First-principles data

At the harmonic transition-state theory on RPBE//rev-vdW-DF2 level, the reaction MoO2I2* → MoO2I* + I* on Si-terminated hexagonal MoSi2(10-11) (remark: the surface itself rearranges; it probably has a faster way to split) shows a log10 of the backward rate constant in site⁻¹ s⁻¹ at 300 °C and unit coverages of 7.8.
At the RPBE//rev-vdW-DF2 level, CH₃C(CH₂)(CH₃)N* dissociation to CH₃C(CH₂)CH₃* + N* at the (110) surface of tungsten shows an E_a from the adsorbed reactant of 0.74 eV.
According to r2SCAN on r2SCAN+rVV10 geometries, a surface Cu atom (bonded to 9 Cu, and to C of the adsorbate; 0.4 Å above the adsorbate-free surface's top heavy atom) beside intact adsorbed 1,3-dimethylimidazol-2-ylidene on clean Cu(111) (adsorbed at a surface density of 1.14 × 10¹⁴ per cm²) has a ground-state Bader charge of Cu of 0.15 e and a QTAIM charge of Cu in the presence of the core hole, including the hole's charge of 0.64 e.
At the RPBE on rescaled PBEsol geometries level, the A-type step on the (111) surface of cubic aluminum (Al) in Fm3̄m, #225 (non-reconstructed (223) vicinal slab, 1 ML step height, 11.5 Å terrace width) (remark: the same calculation in r2SCAN+rVV10 missed its lab check; not converged with the slab's thickness or the k-mesh) shows an E_step per period along the step of 216 meV and a formation energy per unit length of step edge of 75.1 meV/Å.
According to HSE06 band edges on the r2SCAN+rVV10 line-up, a short-circuited Pt(001)/PbTiO₃(001)/Pt(001) capacitor with a tetragonal P4mm film (17 cation planes thick, ending in TiO2, fcc Pt strained to fit the film, abrupt single-domain model, with Nb in place of all the outermost cations at its top interface, polarized away from the top interface) (remark: this method missed its lab check) has an n-type Schottky barrier with polarisation pointing away from the interface of 0.86 eV, an E_C − E_F at the interface that the polarisation points towards of 1.04 eV, a hole SBH at the interface on the tail side of the polarization vector of 2.08 eV and a p-type SBH (polarization into the interface) of 1.91 eV.
According to LDA on r2SCAN+rVV10 geometries, a T-phase (P42/nmc) HfO₂ (101) film with 5 layers of metal ions and vacuum on both sides (ε_∥ = +1.5% (biaxial), both faces clean, (hkl) in the 3.6 × 3.6 × 5.2 Å setting) (remark: not checked against measurements) has a ΔE_bulk of the parent crystal at the same strain vs. the strain-free m-phase (P21/c) of 137.5 meV per cation.
At the DFT (PBEsol) level, the band of the antisymmetric Si-O stretch of O bonded to two Si (one mode per cell) at the reacting site after the step O-H* + SiCl4 → O-SiCl3* + HCl on amorphous SiO₂ surface carrying 4.1 × 10¹⁴ OH/cm² (1.5 nm² supercell) (remark: one small patch, and a learned potential made the glass; the product may have lower forms) shows a mean bond distance of the stretching bonds of 1.618 angstrom.
According to HSE06 on r2SCAN+rVV10 geometries, Al₀.₇₅Sc₀.₂₅N in the flat-layer P6_3/mmc-type hexagonal structure (planarity imposed), 16.7% of cation sites occupied by La (film constrained in plane to the (0001) net of the wurtzite phase, equibiaxial strain -1%, alloy modeled by one Al₂₈Sc₁₂La₈N₄₈ SQS) (remark: not checked against measurements) has a ΔE_v (E_v minus that of the wurtzite film, anion-referenced) of 0.31 eV and a conduction-band edge referenced to that of the wurtzite film, with anion-site alignment of -0.08 eV.